Task: estimate the r2SCAN+rVV10 result for a Sb atom (in C2H6O2Sb; bonded to 2 O, and to O of the surface) of the adsorbed product of the step O-Sb(OEt)2* + H2O → O-Sb(OH)(OEt)* + EtOH (earlier: Sb(OEt)3 binds at O-H and loses OEt as EtOH) on (101)-oriented α-cristobalite SiO2 with a single-silanol surface concentration of 4.9 × 10¹⁴ cm⁻² (adsorption density 0.61 nm⁻²) (remark: the product may have lower forms).
Answer: bond distance R(Sb–O) 1.96 Å, Sb–O bond length to the surface 1.93 Å and vertical distance above the highest heavy atom of the adsorbate-free surface 1.5 Å